{"formula": "BiTaO4", "sg": "P-1", "case": "Sr substituting for Ta (site 1 of 2), 1 in 4", "xc": "MS0", "M_tot per cell [Bohr magnetons]": 0.999, "max. atomic spin moment m_s [Bohr magnetons]": 0.206}
{"formula": "TiTaNi2Si2", "sg": "Amm2", "case": "(010) surface, 3.9 Å film", "xc": "GGA-PBEsol", "density of states within about 0.2 eV of the Fermi energy [states/eV per atom]": 1.116}
{"formula": "FeCo6Ni5(001) surface", "sg": "Immm", "case": "t_film = 5.2 Å", "xc": "GGA-PBEsol", "surface formation energy [J/m2]": 2.84}
{"formula": "ZrPd2In", "sg": "P4/mmm", "experimental value": "ZrPd2In (Heusler, Fm-3m): band gap 0 eV (a metal, no gap)", "xc": "LDA", "theoretical energy band gap [eV]": 0.00}
{"formula": "Ta2Ru5Al3", "sg": "P-1", "case": "Si dopant on an Al site (Si(Al)) (site 1 of 2), 1/9 substitution", "xc": "mBEEF", "remark": "doubtful: it includes the strain energy of another functional's geometry", "substitution energy E_sub [eV]": 0.21}
{"formula": "Ta2WGe6", "sg": "C222", "xc": "MACE-MPA-0 (machine-learned potential)", "wavenumber of the lowest-lying optical phonon at the Brillouin zone centre (negative if imaginary) [cm⁻¹]": 87.86}
{"formula": "Ti4SnC2P(11-20) surface", "sg": "P-6m2", "case": "t_film = 7.9 Å", "xc": "HSE", "density of states within about 0.2 eV of the Fermi energy [states/eV per atom]": 0.288}
{"formula": "CoPtCuAl5", "sg": "P4mm", "xc": "MACE-MPA-0 (machine-learned potential)", "second-order elastic constant C44 [GPa]": 26.76, "ν (Hill average)": 0.367, "polycrystalline longitudinal sound velocity [km s⁻¹]": 5.159, "v_t (polycrystal) [km s⁻¹]": 2.364, "Θ_D (elastic) [K]": 329.1}